According to transition-state theory on optB88-vdW//r2SCAN+rVV10, Mo(CO)6 adsorbed on a full inhibitor layer of methanesulfonic acid (bound by MeSO3H → CH3SO3* + ½ H2; 5.9 per nm²), less one molecule per cell, on clean molybdenum (110) surface (slab cell with a surface area of 1.54 nm²) (remark: not checked against measurements; the reference layer relaxed to a lower form; with estimated vibrations) has an Arrhenius E_des for intact molecular desorption at 250 °C of 0.49 eV, a log10 of the molecular desorption rate constant in s⁻¹ at 150 °C of 10.6, a log10 of the molecular desorption rate constant in s⁻¹ at 250 °C of 11.7 and a log10 of the molecular desorption rate constant in s⁻¹ at 350 °C of 12.5.
At the PBE0-D3(BJ)//ωB97X-D3(BJ) level, the gas-phase dissociative ionization e⁻ + TeH(iPr) → TeH⁺ + iPr + 2 e⁻ (remark: not checked against measurements) shows a 0 K thermochemical threshold energy of 11.05 eV.
According to HSE06-D3(BJ)//r2SCAN+rVV10, HfCl4 adsorbed on a full inhibitor layer of dichlorodimethylsilane (bound by SiMe2Cl2 + H* → SiC2H6Cl* + HCl; 2.8 per nm²) on amorphous SiO2 with 4.1 OH per nm² (1.45 nm² cell) (remark: not checked against measurements; one patch of a glass that a learned potential made; the slab has a lower form) has an adsorption energy of the intact molecule, negative when bound of -0.62 eV.
According to PBEsol (partly with r2SCAN force constants) + T-matrix and Boltzmann transport, V_O in rhombohedral ZnInGaO₄ (indium gallium zinc oxide) in R3m, No. 160 (RTA at 300 K, 1×10²⁰ cm⁻³ neutral defects on Ga1In3-coordinated oxygen sites of the ordered structure) (remark: the same calculation in r2SCAN missed its lab check; the real, disordered material conducts heat much less well; a lower structure may have been missed; this charge state may not be the stable one) has an upper cutoff frequency for 50% of the cumulative phonon thermal conductivity of 1.3 THz and a phonon mean free path Λ corresponding to a normalized cumulative thermal conductivity of 50% of 250 nm.
According to r2SCAN on HSE06 geometries, a B interstitial in monoclinic hafnium oxide (charge -2, spin 1/2, about C1 symmetry, nucleus: O with 4 Hf at 2.12 to 2.27 Å, 2.64 Å from the atom with the most spin) (remark: this charge is never the stable one; in a test radical the isotropic part was over 25% off the all-electron value) has an isotropic hyperfine interaction with the oxygen-17 nucleus of -46.2 MHz and a ¹⁷O anisotropic hfi parameter (A∥ − a)/2 of -9.19 MHz.
According to DFT-r2SCAN, tetragonal MoSi₂ (molybdenum disilicide) in I4/mmm, No. 139 (C11b lattice, shear plane (110), shear direction [1-11], 4 GPa isotropic pressure maintained, all other σij relaxed, σ and ε taken from the pressurized state) has a relative change in shear-plane spacing at 1.4% shear strain of 0.0 %, a relative change in shear-plane spacing at 3.5% shear strain of 0.1 %, a relative change in shear-plane spacing at 7% shear strain of 0.3 %, a relative change in shear-plane spacing at 10.5% shear strain of 0.8 %, a relative change in shear-plane spacing at 14% shear strain of 1.4 % and a relative change in shear-plane spacing at 17.5% shear strain of 2.1 %.
According to DD-PBE0 on HSE06 geometries, an Al self-interstitial in alpha-alumina (charge -2, spin 1/2, about C3 symmetry, nucleus: Al with 3 O at 1.89 Å, part of the defect and with the most spin) (remark: the state is in doubt) has a quadrupole coupling constant CQ(²⁷Al) of -31.8 MHz and a site spin magnetisation (Voronoi-cell integration) of 0.328 electrons.
At the r2SCAN+rVV10 level, a shorted metal-ferroelectric-metal structure of Pca2_1 Hf₀.₅Zr₀.₅O₂(001) with Mo(110) as top and bottom electrodes (8 cation planes thick, ordered alloy, bcc Mo strained to fit the film, abrupt single-domain model, polarization counted from cubic fluorite, with 1/2 F added for each outermost cation at its top interface, polarized toward the top interface, at the interface that the polarization points away from) (remark: not checked against measurements) shows an areal density of contacts between zirconium in the film and molybdenum in the electrode of 13.9 per nm², a length of the shortest contact between zirconium in the film and molybdenum in the electrode of 2.95 angstrom and a mean interfacial bond length between film Zr and electrode Mo of 3.42 angstrom.
At the rev-vdW-DF2 level, CH₃C(CH₂)OH adsorbed on the Al/Co termination of CoAl(110) shows a C–O bond distance in the adsorbate of 1.47 angstrom.
At the DFT-r2SCAN level, an O vacancy holding one H (charge 0; with one electron trapped on metals) in Ga-Zn-O in the amorphous phase (Ga:Zn at. ratio 1:2) (remark: not checked against measurements; a learned potential made the glass; such forms are almost never the stable ones; some sites may ionize in a larger cell) shows a standard deviation of the full EPR spectrum due to In, Ga and H hyperfine coupling, averaged over 10 sites of 66.7 mT, an rms width of the whole ESR spectrum from In, Ga and H hyperfine splittings (smallest of 10 sites) of 1.7 mT, a square root of the second central moment of the full In, Ga and H EPR hyperfine pattern, maximum over 10 sites of 125.5 mT and a site-to-site scatter (1σ, 10 sites) in the standard deviation of the entire EPR pattern arising from In, Ga and H hyperfine interactions of 42.2 mT.
At the r2SCAN+rVV10 level, the reaction Ga(hfac)2* + F* → Ga vacancy + GaF(hfac)2(g) at a top Ga atom (originally bonded to 3 F and 2 O) on fluorinated β-Ga2O3(010), with 11.6 F per nm² (1.37 nm² cell) (remark: not checked against measurements; a state may be metastable; the surface is metastable, as it has a lower form) shows a desorption energy (E_des) of the etch product of 4.35 eV.
According to HSE06 on r2SCAN+rVV10 geometries, antipolar o-Hf₀.₅Zr₀.₅O₂ (Pbca) with 18.8% In cation substitution compensated by 4.69% vacancies on the O sublattice (zero stress, one Hf₁₃Zr₁₃In₆O₆₁ special quasirandom structure (SQS)) (remark: not checked against measurements) has a calculated Eg (counting any defect levels) of 4.34 eV.
According to DFT-r2SCAN, substitutional Cl on the Sc site at the Σ5 (210)[001] symmetric tilt grain boundary in L1₂-ordered Al₃Sc (solute coverage of one atom per 1.12 nm²) (remark: not checked against measurements; the solute relaxes over 1 Å off that site) has a solute segregation energy to the energetically preferred site from a substitutional site in bulk Al₃Sc (negative if bound) of -1.32 eV.
According to DD-r2SCAN, a silicon–nitrogen divacancy (V_Si–V_N) in β-silicon nitride (N site in a shell of 3 Si, mean radius 1.73 Å, charge states +2 and +1 with net moments of 3 μB and 2 μB respectively) (remark: the same atoms are lower as another defect; the spin is unsure; such values missed their lab check) has a relaxation energy in charge state +2, from the equilibrium geometry of charge state +1 of 0.88 eV, a HR factor, q = +2, starting at the q = +1 geometry of 13, an effective harmonic phonon energy of the q = +2 potential energy curve in the +2/+1 configuration coordinate diagram of 61 meV, a relaxation energy in charge state +1, from the equilibrium geometry of charge state +2 of 0.86 eV, a HR factor, q = +1, starting at the q = +2 geometry of 12 and an effective harmonic phonon energy of the q = +1 potential energy curve in the +2/+1 configuration coordinate diagram of 63 meV.
According to ωB97X-D3(BJ), gaseous Ni(C2H4)(CO)3 (name: tricarbonyl(ethylene)nickel) has a Hirshfeld charge on Ni of -0.05 e, a net Hirshfeld charge on the ethylene ligand of 0.05 e, a lowest sum of C and O Hirshfeld charges within one carbonyl ligand of -0.01 e and a most positive carbonyl ligand charge (Hirshfeld) of 0.01 e.
At the DFT-PBEsol level, monoclinic (P21/c) ZrO2 with Y on 6.25% of the cation sites and compensating vacancies on 1.56% of the O sites (clamped to the polar phase's (001) plane at +1% biaxial strain, in its own lowest orientation, one quasi-random Zr30Y2O63 cell) (remark: not checked against measurements) shows a mean static k value at fixed strain of 20.8, a static κ normal to the film at fixed strain, long axis out-of-plane, 2-fold axis in-plane of 17.5, a mean optical dielectric constant of 5.22, a smallest principal static relative permittivity, strain-clamped of 17.3, a middle eigenvalue of the static dielectric tensor at fixed strain of 22.3 and a largest principal low-frequency dielectric constant, clamped (fixed strain) of 23.0.